{"formula": "Na3SbCo2O6", "sg": "C2/m", "case": "(010) surface, 13.6 Å film", "xc": "BLYP", "calculated band gap [eV]": 0.00}
{"formula": "Al2Ta4CN(11-20) slab", "sg": "No. 164", "case": "d_slab = 4.5 Å", "xc": "HSE06", "remark": "doubtful: it includes the strain energy of another functional's geometry", "surface energy σ [J/m^2]": 2.60}
{"formula": "NiRhP(100) slab", "sg": "No. 129", "case": "d_slab = 5.2 Å", "xc": "HISS", "remark": "doubtful: it includes the strain energy of another functional's geometry", "surface energy σ [J/m^2]": 2.04}
{"formula": "Tl2YLaS4", "sg": "No. 10", "case": "As_S (next to 2 La, 3 Tl and 1 Y), 1 of 16 replaced", "xc": "r2SCAN+rVV10", "calculated widest DOS gap near the Fermi level E_F [eV]": 1.485, "calculated energy gap between occupied and unoccupied states [eV]": 0.000}
{"formula": "B2 CdLu(110) slab", "case": "d_slab = 12.8 Å", "xc": "PET-MAD-S 1.6 (machine-learned potential)", "surface energy σ [J/m^2]": 1.24}
{"formula": "MoCr2WZr2", "sg": "No. 12", "xc": "PET-OMat-S (machine-learned potential)", "polycrystalline shear wave velocity [km s⁻¹]": 2.571, "elastic Debye temperature θ_D [K]": 335.5}
{"formula": "Ge5Si11", "sg": "No. 8", "xc": "r²SCAN", "unit-cell edge length a [angstrom]": 25.54, "b-axis length [angstrom]": 3.898, "cell parameter along the c axis [angstrom]": 6.735}
{"formula": "Sr2Pt2SiGe5", "sg": "Amm2", "xc": "LAK", "density of states within about 0.4 eV of the Fermi energy [states/eV per atom]": 0.305}
{"formula": "Zn7Pd", "sg": "No. 225", "case": "neutral O_i, 32-site supercell, μ_Pd at the Pd-rich limit", "xc": "r²SCAN", "formation enthalpy [eV]": -1.27}
{"formula": "Sn3PdLa3Ge2(10-10) slab", "sg": "No. 189", "case": "d_slab = 19.8 Å", "xc": "r²SCAN", "remark": "doubtful: the cells may differ in a second way, such as a distortion that only some of them made, so their differences needn't come from the stated change", "density of states within about 0.2 eV of the Fermi energy [states/eV per atom]": 0.404}
{"formula": "IrPdV14", "sg": "No. 221", "xc": "r²SCAN", "volumetric mass density [g/cm³]": 7.903, "average distance from each atom to its closest neighbor [angstrom]": 2.570, "unit-cell edge length a [angstrom]": 5.968, "mean interatomic distance between iridium and its 8 nearest neighbouring atoms [angstrom]": 2.556, "mean interatomic distance between palladium and its 8 nearest neighbouring atoms [angstrom]": 2.613}
{"formula": "Ga3MgCa4", "sg": "No. 123", "case": "neutral V_Ga (site 2 of 3), cell size N_atoms = 32", "xc": "r²SCAN", "mean radial shift ⟨Δr⟩ of the defect's first neighbours (negative if inward) [angstrom]": 0.044, "greatest distance moved by any host atom [angstrom]": 0.088}
{"formula": "MoCs2OCl5", "sg": "No. 107", "xc": "HSE12s", "calculated band gap [eV]": 3.13}
{"formula": "Al5Ti2", "sg": "No. 2", "case": "neutral N_i, cell size N_atoms = 28", "xc": "HSEsol", "density of states within about 0.4 eV of the Fermi energy [states/eV per atom]": 0.393}
{"formula": "Cu2Al2S3Se", "sg": "C2", "case": "Mn substituting for Cu, 1 in 8", "xc": "r²SCAN", "unit-cell edge length a [angstrom]": 11.88, "b-axis length [angstrom]": 5.396, "cell parameter along the c axis [angstrom]": 5.399, "average distance from the dopant site to its 4 nearest neighbors [angstrom]": 2.407, "lattice volume change on a per-atom basis [%]": 1.075}
{"formula": "B8 AlP(11-20) slab", "case": "d_slab = 7.2 Å", "xc": "r2SCAN+D4", "electron affinity [eV]": 5.88}
{"formula": "Pb7S2Se2Te3", "sg": "No. 2", "case": "neutral Se_Te (site 2 of 2), 28-atom cell, μ_i = μ_i(pure element)", "xc": "r²SCAN", "formation enthalpy [eV]": -0.34}
{"formula": "NiTi4Ge3", "sg": "No. 140", "xc": "HSE06", "density of states within about 0.4 eV of the Fermi energy [states/eV per atom]": 0.429, "spin polarization around the Fermi energy [%]": -3.44, "maximum atom-resolved spin moment [Bohr magnetons]": 0.707}
{"formula": "VPb2O2F5", "sg": "No. 2", "case": "Al_Pb (site 1 of 2), 1 of 8 replaced", "xc": "HSE06", "unit-cell edge length a [angstrom]": 5.818, "b-axis length [angstrom]": 7.088, "cell parameter along the c axis [angstrom]": 8.256, "average distance from the dopant site to its 8 nearest neighbors [angstrom]": 2.350, "lattice volume change on a per-atom basis [%]": -0.907}
{"formula": "NiCo", "sg": "No. 187", "xc": "GGA-PBEsol", "calculated band gap [eV]": 0.00}
{"formula": "PtY2Si", "sg": "No. 38", "xc": "r²SCAN", "unit-cell edge length a [angstrom]": 4.170, "b-axis length [angstrom]": 3.985, "cell parameter along the c axis [angstrom]": 10.75, "volumetric mass density [g/cm³]": 7.454, "average distance from each atom to its closest neighbor [angstrom]": 2.806, "shortest nearest-neighbor distance [angstrom]": 2.645}
{"formula": "Sb2SSeTe", "sg": "No. 1", "case": "neutral V_Te (site 1 of 3), 30-atom cell, μ_i = μ_i(pure element)", "xc": "r2SCAN+D3(BJ)", "formation enthalpy [eV]": 0.97}
{"formula": "ZrO2", "sg": "No. 29", "case": "Pt_Zr, 1 of 16 replaced", "xc": "MS-B86bl", "remark": "doubtful: it includes the strain energy of another functional's geometry", "substitution energy E_sub [eV]": 9.70}
{"formula": "SnTa4C2As(11-20) slab", "sg": "No. 187", "case": "d_slab = 4.9 Å", "xc": "GGA-PBEsol", "E_vac − E_F [eV]": 3.95}